Within DFT-r2SCAN, HfTiCAs (P-6m2, hexagonal) is found to have an imaginary dielectric function ε2 (interband only) at 3 eV of 14 and an imaginary dielectric function ε2 (interband only) at 5 eV of 11. Within r²SCAN+U, NiPt2O6 (P-31m, trigonal) is found to have an imaginary dielectric function ε2 (interband only) at 0.5 eV of 19, an imaginary dielectric function ε2 (interband only) at 0.75 eV of 19, an imaginary dielectric function ε2 (interband only) at 1 eV of 7.9, an imaginary dielectric function ε2 (interband only) at 1.25 eV of 1.6, an imaginary dielectric function ε2 (interband only) at 1.5 eV of 1.1 and an imaginary dielectric function ε2 (interband only) at 2 eV of 2.6. Pt5AgGe (P4/mmm, tetragonal) was studied in DFT-r2SCAN, where its imaginary dielectric function ε2 (interband only) at 0.5 eV equals 84, its imaginary dielectric function ε2 (interband only) at 0.75 eV equals 56, its imaginary dielectric function ε2 (interband only) at 1 eV equals 37, its imaginary dielectric function ε2 (interband only) at 1.25 eV equals 29, its imaginary dielectric function ε2 (interband only) at 1.5 eV equals 28 and its imaginary dielectric function ε2 (interband only) at 2 eV equals 20. BaIrZn2Ga (P4/mmm) was studied in DFT-r2SCAN, where its imaginary dielectric function ε2 (interband only) at 3 eV equals 17 and its imaginary dielectric function ε2 (interband only) at 5 eV equals 8.3. Y2Pd3PtAl2 (P3m1) was studied in DFT-r2SCAN, where its imaginary dielectric function ε2 (interband only) at 3 eV equals 9.8 and its imaginary dielectric function ε2 (interband only) at 5 eV equals 5.9. La2Y2CSb2 (I4/mmm, tetragonal) was studied in r²SCAN+rVV10, where its imaginary dielectric function ε2 (interband only) at 0.5 eV equals 39, its imaginary dielectric function ε2 (interband only) at 0.75 eV equals 17, its imaginary dielectric function ε2 (interband only) at 1 eV equals 10, its imaginary dielectric function ε2 (interband only) at 1.25 eV equals 7.8, its imaginary dielectric function ε2 (interband only) at 1.5 eV equals 7.0 and its imaginary dielectric function ε2 (interband only) at 2 eV equals 7.3. Within DFT-r2SCAN, Zr5CoPt2 (Pbam, orthorhombic) is found to have an imaginary dielectric function ε2 (interband only) at 3 eV of 15 and an imaginary dielectric function ε2 (interband only) at 5 eV of 9.5. Within DFT-r2SCAN, MgIr2Al (P4/mmm, tetragonal) is found to have an imaginary dielectric function ε2 (interband only) at 3 eV of 11 and an imaginary dielectric function ε2 (interband only) at 5 eV of 6.3. Within DFT-r2SCAN, HfZrFeCu (F-43m, cubic) is found to have an imaginary dielectric function ε2 (interband only) at 0.5 eV of 70, an imaginary dielectric function ε2 (interband only) at 0.75 eV of 35, an imaginary dielectric function ε2 (interband only) at 1 eV of 31, an imaginary dielectric function ε2 (interband only) at 1.25 eV of 25, an imaginary dielectric function ε2 (interband only) at 1.5 eV of 21 and an imaginary dielectric function ε2 (interband only) at 2 eV of 16. Within DFT-r2SCAN, ThCr2Si2-type BaRh2As2 (I4/mmm, tetragonal) is found to have an imaginary dielectric function ε2 (interband only) at 0.5 eV of 26, an imaginary dielectric function ε2 (interband only) at 0.75 eV of 17, an imaginary dielectric function ε2 (interband only) at 1 eV of 18, an imaginary dielectric function ε2 (interband only) at 1.25 eV of 15, an imaginary dielectric function ε2 (interband only) at 1.5 eV of 13 and an imaginary dielectric function ε2 (interband only) at 2 eV of 11. SrSn2Te4 (Cmcm, orthorhombic) was studied in r²SCAN+rVV10, where its imaginary dielectric function ε2 (interband only) at 0.5 eV equals 22, its imaginary dielectric function ε2 (interband only) at 0.75 eV equals 51, its imaginary dielectric function ε2 (interband only) at 1 eV equals 21, its imaginary dielectric function ε2 (interband only) at 1.25 eV equals 15, its imaginary dielectric function ε2 (interband only) at 1.5 eV equals 15 and its imaginary dielectric function ε2 (interband only) at 2 eV equals 16. Y2Ru3Al (P63/mmc, hexagonal) was studied in DFT-r2SCAN, where its imaginary dielectric function ε2 (interband only) at 0.5 eV equals 76, its imaginary dielectric function ε2 (interband only) at 0.75 eV equals 56, its imaginary dielectric function ε2 (interband only) at 1 eV equals 50, its imaginary dielectric function ε2 (interband only) at 1.25 eV equals 41, its imaginary dielectric function ε2 (interband only) at 1.5 eV equals 34 and its imaginary dielectric function ε2 (interband only) at 2 eV equals 21.